1. MOF-74(Mg) with 1 out of 6 Mg atoms replaced by Cd and F on the aromatic rings: the DFT code (rVV10) PH₃ binding energy 80.9 kJ mol⁻¹, CO₂ binding energy 51.2 kJ mol⁻¹, maximum free sphere diameter D_f 10 angstrom
2. MOF-74(Zn) with 1 out of 6 Zn atoms replaced by Ni and H on the aromatic rings: r²SCAN-D4 PH₃ binding energy 88.9 kJ mol⁻¹, CO₂ binding energy 43.9 kJ mol⁻¹, density (calc.) 1.25 g/cm³, maximum free sphere diameter D_f 11 angstrom
3. Zn-MOF-74 with Zn at 3 of the six metal sites and H on the linker rings: PBE-D3 PH₃ binding energy 64.4 kJ mol⁻¹, density (calc.) 1.24 g/cm³, maximum free sphere diameter D_f 11 angstrom
4. MOF-74(Cd) with 3 out of 6 Cd atoms replaced by Ni and H on the aromatic rings: r²SCAN-D4 PH₃ binding energy 90.6 kJ mol⁻¹, density (calc.) 1.34 g/cm³, largest cavity diameter 11.7 angstrom, maximum free sphere diameter D_f 11 angstrom